Formula, Space group, System, Method, Remark, Result
rutile (TiO2), -, Ni_i defect, r2SCAN meta-GGA, -, d_NN(Ni–O) at q = +2 1.89 Å
alpha-TeO2, -, Ni_Te defect, r2SCAN meta-GGA, this charge state isn't settled, "d_NN(Ni–O) at q = -3 1.93 Å; off-center distance of the Ni dopant, charge state -3 0.75 Å"
polar orthorhombic ZrO2, -, Ni_Zr defect, HSE06 hybrid DFT, -, "d_NN(Ni–O) at q = -3 1.91 Å; off-center distance of the Ni dopant, charge state -3 1.03 Å; d_NN(Ni–O) at q = -4 1.85 Å; off-center distance of the Ni dopant, charge state -4 1.30 Å"
B4 ZnO, -, Ni_i defect, r2SCAN meta-GGA, -, d_NN(Ni–O) at q = +2 2.04 Å; d_NN(Ni–O) at q = +1 1.78 Å; d_NN(Ni–O) at q = 0 1.83 Å
monoclinic Ga2O3, -, "Ni_Ga defect, at the 4i position with 6 O nearest neighbours at 2.00 Å on average", r2SCAN meta-GGA, -, "d_NN(Ni–O) at q = +1 1.88 Å; off-center distance of the Ni dopant, charge state +1 0.08 Å; d_NN(Ni–O) at q = 0 1.87 Å; off-center distance of the Ni dopant, charge state 0 0.06 Å; d_NN(Ni–O) at q = -1 1.99 Å; off-center distance of the Ni dopant, charge state -1 0.05 Å"
tetragonal BaTiO3, P4mm, Ni on Ti's site, r2SCAN meta-GGA, the perfect host is probably unstable at 0 K, "d_NN(Ni–O) at q = -2 2.07 Å; off-center distance of the Ni dopant, charge state -2 0.10 Å"
cubic SrTiO3, Pm-3m, interstitial Ni, DD-RSH-CAM, -, d_NN(Ni–O) at q = +4 1.76 Å; d_NN(Ni–O) at q = +3 1.76 Å; d_NN(Ni–O) at q = +2 1.84 Å; d_NN(Ni–O) at q = +1 2.00 Å; d_NN(Ni–O) at q = 0 1.99 Å